Simulation summary

H2 adsorbed on a-HfO$_2$ at 6.7 OH nm⁻² with surface-bound O-Co(C$_5$H$_5$)* from the CoCp2 + O-H* ligand-exchange step with cyclopentadiene elimination (1.19 nm² supercell, gas pressure 10 Pa) was studied in transition-state theory on ωB97M-V//r2SCAN+rVV10 (remark: not checked against measurements; one patch of a glass that a learned potential made; the precursor's own reaction is doubtful; the reference surface relaxed to a lower form), where its base-10 logarithm of the equilibrium fractional coverage of the intact adsorbate at 250 °C, without reactions equals -7.4.